Simulation summary

Nb$_{5}$Pd$_{4}$P$_{4}$ (I4/m, no. 87) / r²SCAN / unscreened plasma frequency 2.6 eV / square root of the mean-square Fermi velocity 0.31 ×10⁶ m/s / N_↑(E$_{F}$) + N_↓(E$_{F}$) 0.41 per eV per atom / electron–phonon coupling constant λ 0.43 / electron–phonon transport coupling constant λ$_{tr}$ 0.43 / phonon energy ħω where cumulative λ$_{tr}$(ω) reaches λ$_{tr}$/2 17 meV
UFe4Al8 (I4/mmm) / GGA-PBEsol / ħω_p (majority spin) 1.2 eV / Fermi-level DOS of majority-spin electrons 0.66 per eV per atom / λ (majority spin) 0.24 / transport EPC parameter in the majority spin channel 0.25 / plasma frequency of the minority-spin carriers 1.8 eV / density of states at the Fermi energy in the minority spin channel 0.25 per eV per atom
half-Heusler MnNiSb (F$\bar{4}$3m, no. 216) / GGA-PBEsol / ħω_p (majority spin) 5.2 eV / Fermi-level DOS of majority-spin electrons 0.24 per eV per atom / λ (majority spin) 0.21 / transport EPC parameter in the majority spin channel 0.22
Mg$_{4}$Ir$_{7}$As$_{6}$ (Im$\bar{3}$m, no. 229) / r²SCAN / unscreened plasma frequency 2.7 eV / square root of the mean-square Fermi velocity 0.35 ×10⁶ m/s / N_↑(E$_{F}$) + N_↓(E$_{F}$) 0.35 per eV per atom / electron–phonon coupling constant λ 0.63 / electron–phonon transport coupling constant λ$_{tr}$ 0.65 / phonon energy ħω where cumulative λ$_{tr}$(ω) reaches λ$_{tr}$/2 13 meV
L12 NbRh$_{3}$ / r²SCAN / unscreened plasma frequency 5.8 eV / square root of the mean-square Fermi velocity 0.61 ×10⁶ m/s / logarithmic average phonon frequency ω$_{log}$ 21 meV / root-mean-square phonon energy ħω_2 weighted by electron–phonon coupling 22 meV / λ⟨(ħω)²⟩ 120 meV² / phonon energy at 50% of the integrated e-ph coupling strength λ 22 meV
HfZr$_{2}$N (Cmc2$_{1}$, no. 36) / PBEsol+SOC / plasma energy ħω_p along a 3.2 eV / plasma energy ħω_p in the b direction 1.7 eV / plasma energy along the c axis 2.8 eV
La$_{2}$NiGa$_{10}$ (I4/mmm, no. 139) / r²SCAN / plasma energy ħω_p along a 3.9 eV / plasma energy along the c axis 2.0 eV
ScPdPt2 (P4/mmm) / r²SCAN / unscreened plasma frequency 4.8 eV / square root of the mean-square Fermi velocity 0.43 ×10⁶ m/s / logarithmic average phonon frequency ω$_{log}$ 13 meV / root-mean-square phonon energy ħω_2 weighted by electron–phonon coupling 15 meV / λ⟨(ħω)²⟩ 72 meV² / phonon energy at 50% of the integrated e-ph coupling strength λ 13 meV
ZrTi$_{2}$Ga$_{4}$ (I4/mmm, no. 139) / r²SCAN / unscreened plasma frequency 3.9 eV / square root of the mean-square Fermi velocity 0.40 ×10⁶ m/s / N_↑(E$_{F}$) + N_↓(E$_{F}$) 0.60 per eV per atom / electron–phonon coupling constant λ 0.44 / electron–phonon transport coupling constant λ$_{tr}$ 0.48 / phonon energy ħω where cumulative λ$_{tr}$(ω) reaches λ$_{tr}$/2 13 meV
2H-silver nickel oxide (P6$_{3}$/mmc, no. 194) / GGA-PBEsol / ħω_p (majority spin) 2.6 eV / Fermi-level DOS of majority-spin electrons 0.40 per eV per atom / λ (majority spin) 2.02 / transport EPC parameter in the majority spin channel 1.97 / plasma frequency of the minority-spin carriers 2.0 eV / density of states at the Fermi energy in the minority spin channel 0.11 per eV per atom
TiCuGe (Pnma, no. 62) / r²SCAN / unscreened plasma frequency 2.5 eV / square root of the mean-square Fermi velocity 0.24 ×10⁶ m/s / N_↑(E$_{F}$) + N_↓(E$_{F}$) 0.59 per eV per atom / electron–phonon coupling constant λ 0.31 / electron–phonon transport coupling constant λ$_{tr}$ 0.32 / phonon energy ħω where cumulative λ$_{tr}$(ω) reaches λ$_{tr}$/2 21 meV
CaZn$_{2}$ (P6$_{3}$/mmc, no. 194) / r²SCAN / unscreened plasma frequency 4.7 eV / square root of the mean-square Fermi velocity 0.64 ×10⁶ m/s / N_↑(E$_{F}$) + N_↓(E$_{F}$) 0.40 per eV per atom / electron–phonon coupling constant λ 0.42 / electron–phonon transport coupling constant λ$_{tr}$ 0.43 / phonon energy ħω where cumulative λ$_{tr}$(ω) reaches λ$_{tr}$/2 13 meV
NiIr8 (I4/mmm) / r²SCAN / plasma energy ħω_p along a 6.1 eV / plasma energy along the c axis 6.4 eV
Bi$_{4}$InSe$_{7}$ (P$\bar{3}$m1, no. 164) / PBEsol+SOC / unscreened plasma frequency 1.9 eV / square root of the mean-square Fermi velocity 0.23 ×10⁶ m/s / N_↑(E$_{F}$) + N_↓(E$_{F}$) 0.73 per eV per atom / electron–phonon coupling constant λ 3.18 / electron–phonon transport coupling constant λ$_{tr}$ 3.06 / phonon energy ħω where cumulative λ$_{tr}$(ω) reaches λ$_{tr}$/2 6.9 meV
TaNb2Mo3 (P4/mmm) / PBEsol+SOC / unscreened plasma frequency 7.9 eV / square root of the mean-square Fermi velocity 0.84 ×10⁶ m/s / N_↑(E$_{F}$) + N_↓(E$_{F}$) 0.55 per eV per atom / electron–phonon coupling constant λ 0.26 / electron–phonon transport coupling constant λ$_{tr}$ 0.26 / phonon energy ħω where cumulative λ$_{tr}$(ω) reaches λ$_{tr}$/2 24 meV
La2ZrPd9 (P4/mmm) / r²SCAN / plasma energy ħω_p along a 3.9 eV / plasma energy along the c axis 4.0 eV
In4As3S (I-42m) / r²SCAN / unscreened plasma frequency 3.4 eV / square root of the mean-square Fermi velocity 0.71 ×10⁶ m/s / N_↑(E$_{F}$) + N_↓(E$_{F}$) 0.25 per eV per atom / electron–phonon coupling constant λ 0.43 / electron–phonon transport coupling constant λ$_{tr}$ 0.44 / phonon energy ħω where cumulative λ$_{tr}$(ω) reaches λ$_{tr}$/2 7.3 meV
Nb6AlTe (Pm-3) / PBEsol+SOC / unscreened plasma frequency 2.8 eV / square root of the mean-square Fermi velocity 0.18 ×10⁶ m/s / N_↑(E$_{F}$) + N_↓(E$_{F}$) 1.62 per eV per atom / electron–phonon coupling constant λ 1.36 / electron–phonon transport coupling constant λ$_{tr}$ 1.47 / phonon energy ħω where cumulative λ$_{tr}$(ω) reaches λ$_{tr}$/2 19 meV
TiNiIrZn (I-4m2) / r²SCAN / unscreened plasma frequency 4.6 eV / square root of the mean-square Fermi velocity 0.57 ×10⁶ m/s / N_↑(E$_{F}$) + N_↓(E$_{F}$) 0.33 per eV per atom / electron–phonon coupling constant λ 0.22 / electron–phonon transport coupling constant λ$_{tr}$ 0.23 / phonon energy ħω where cumulative λ$_{tr}$(ω) reaches λ$_{tr}$/2 18 meV
molybdenum nickel boride (Immm, no. 71) / r²SCAN / plasma energy ħω_p along a 3.2 eV / plasma energy ħω_p in the b direction 3.5 eV / plasma energy along the c axis 3.3 eV
LaPdHg (P$\bar{6}$2m, no. 189) / r²SCAN / unscreened plasma frequency 3.5 eV / square root of the mean-square Fermi velocity 0.39 ×10⁶ m/s / N_↑(E$_{F}$) + N_↓(E$_{F}$) 0.71 per eV per atom / electron–phonon coupling constant λ 0.53 / electron–phonon transport coupling constant λ$_{tr}$ 0.53 / phonon energy ħω where cumulative λ$_{tr}$(ω) reaches λ$_{tr}$/2 9.4 meV
AgAl$_{2}$ (P$\bar{3}$m1, no. 164) / r²SCAN / unscreened plasma frequency 8.1 eV / square root of the mean-square Fermi velocity 1.28 ×10⁶ m/s / logarithmic average phonon frequency ω$_{log}$ 21 meV / root-mean-square phonon energy ħω_2 weighted by electron–phonon coupling 26 meV / λ⟨(ħω)²⟩ 200 meV² / phonon energy at 50% of the integrated e-ph coupling strength λ 24 meV
ZrMnP (Pnma) / GGA-PBEsol / ħω_p (majority spin) 1.2 eV / Fermi-level DOS of majority-spin electrons 0.22 per eV per atom / λ (majority spin) 0.34 / transport EPC parameter in the majority spin channel 0.33 / plasma frequency of the minority-spin carriers 1.6 eV / density of states at the Fermi energy in the minority spin channel 0.26 per eV per atom
CaNiSi$_{2}$ (Cmcm, no. 63) / r²SCAN / plasma energy ħω_p along a 5.2 eV / plasma energy ħω_p in the b direction 4.1 eV / plasma energy along the c axis 5.7 eV
HfTaN (P4/nmm, no. 129) / r²SCAN / plasma energy ħω_p along a 5.1 eV / plasma energy along the c axis 5.1 eV
Cu2Sb (P4/nmm) / r²SCAN / unscreened plasma frequency 6.5 eV / square root of the mean-square Fermi velocity 0.99 ×10⁶ m/s / logarithmic average phonon frequency ω$_{log}$ 11 meV / root-mean-square phonon energy ħω_2 weighted by electron–phonon coupling 14 meV / λ⟨(ħω)²⟩ 58 meV² / phonon energy at 50% of the integrated e-ph coupling strength λ 12 meV
Ba$_{5}$Al$_{5}$Pb (P$\bar{6}$m2, no. 187) / r²SCAN / plasma energy ħω_p along a 2.4 eV / plasma energy along the c axis 2.0 eV
AuSn (Pnma) / PBEsol+SOC / unscreened plasma frequency 7.0 eV / square root of the mean-square Fermi velocity 0.93 ×10⁶ m/s / N_↑(E$_{F}$) + N_↓(E$_{F}$) 0.46 per eV per atom / electron–phonon coupling constant λ 0.74 / electron–phonon transport coupling constant λ$_{tr}$ 0.76 / phonon energy ħω where cumulative λ$_{tr}$(ω) reaches λ$_{tr}$/2 6.9 meV
ErIr3B2 (P6/mmm) / r²SCAN / unscreened plasma frequency 4.4 eV / square root of the mean-square Fermi velocity 0.57 ×10⁶ m/s / logarithmic average phonon frequency ω$_{log}$ 9.2 meV / root-mean-square phonon energy ħω_2 weighted by electron–phonon coupling 20 meV / λ⟨(ħω)²⟩ 450 meV² / phonon energy at 50% of the integrated e-ph coupling strength λ 7.2 meV
Zr$_{5}$Sb$_{3}$As (P6$_{3}$/mcm, no. 193) / PBEsol+SOC / unscreened plasma frequency 3.0 eV / square root of the mean-square Fermi velocity 0.33 ×10⁶ m/s / logarithmic average phonon frequency ω$_{log}$ 16 meV / root-mean-square phonon energy ħω_2 weighted by electron–phonon coupling 18 meV / λ⟨(ħω)²⟩ 180 meV² / phonon energy at 50% of the integrated e-ph coupling strength λ 16 meV
B2 ScIr (Pm$\bar{3}$m, no. 221) / PBEsol+SOC / unscreened plasma frequency 3.0 eV / square root of the mean-square Fermi velocity 0.55 ×10⁶ m/s / N_↑(E$_{F}$) + N_↓(E$_{F}$) 0.18 per eV per atom / electron–phonon coupling constant λ 0.04 / electron–phonon transport coupling constant λ$_{tr}$ 0.04 / phonon energy ħω where cumulative λ$_{tr}$(ω) reaches λ$_{tr}$/2 14 meV
Ni8Ge2B3 (Pmmn) / GGA-PBEsol / unscreened plasma frequency 2.8 eV / square root of the mean-square Fermi velocity 0.35 ×10⁶ m/s / logarithmic average phonon frequency ω$_{log}$ 21 meV / root-mean-square phonon energy ħω_2 weighted by electron–phonon coupling 32 meV / λ⟨(ħω)²⟩ 160 meV² / phonon energy at 50% of the integrated e-ph coupling strength λ 20 meV